Computed values

Task: estimate the hybrid DFT (HSE06) result for Pd3CuZn (0 0 1) (Cmcm) (6.1 Å thick layer).
Answer: theoretical energy gap 0.00 eV

Task: estimate the r2SCAN+D3(BJ) result for Y5Cu4Ga (1 1 0) (P4/mmm) (7.3 Å thick layer).
Answer: theoretical energy gap 0.00 eV

Task: estimate the DFT-LDA result for VCo5 (Cmmm).
Answer: theoretical energy gap 0.00 eV

Task: estimate the WC result for the (010) surface of SnPtS2Te2 (Imm2) (7.8 Å film).
Answer: theoretical energy gap 0.32 eV

Q: What does hybrid DFT (HSE06) give for the (110) surface of Ti3Ge (Cmcm) (10.0 Å film)?
A: The theoretical energy gap is 0.00 eV.

Q: What does HSE03 give for Zr2NiPt (Pmc21)?
A: The theoretical energy gap is 0.00 eV.

Task: estimate the HISS result for BaMgAu2Zn2 (10-10) (P-3m1) (7.8 Å thick layer).
Answer: theoretical energy gap 0.00 eV

Task: estimate the hybrid DFT (HSE06) result for a (101) film of YNi2Cu4 (thickness t ≈ 8 Å (ordered-cell indices), Pd substitution at the outermost Cu sites).
Answer: theoretical energy gap 0.00 eV

Task: estimate the rev-vdW-DF2 result for a (110) film of HfTiNbSn (about 12 Å thick, with In for the outermost Sn).
Answer: theoretical energy gap 0.00 eV

Q: What does hybrid DFT (HSE06) give for Mg4N2HF (Imma)?
A: The theoretical energy gap is 2.58 eV.

Q: What does hybrid DFT (HSE06) give for AgTeSe4 (1 1 0) (P2/c) (11.9 Å thick layer)?
A: The theoretical energy gap is 0.00 eV.

Q: What does DFT (r2SCAN) give for MoRu (1 0 0) (C2) (7.0 Å thick layer)?
A: The theoretical energy gap is 0.00 eV.
When bulk Mo0.5Ru0.5 (alloy) is measured, the band gap is 0 eV (a metal, no gap).

Task: estimate the r2SCAN+rVV10 result for CoTeO3 (1 0 0) (Pnma) (12.0 Å thick layer) (remark: not the ground state).
Answer: theoretical energy gap 1.38 eV

Task: estimate the DFT (r2SCAN) result for a (100) film of FeRh2Ge (thickness t ≈ 8 Å (ordered-cell indices), Mn substitution at the outermost Fe sites).
Answer: theoretical energy gap 0.00 eV

Task: estimate the hybrid DFT (HSE06) result for HfRhPtIn (1 0 0) (I-4m2) (6.3 Å thick layer).
Answer: theoretical energy gap 0.00 eV

Task: estimate the PBEsol+D3 result for AlIn2Si3C3N3 (P31m).
Answer: theoretical energy gap 2.26 eV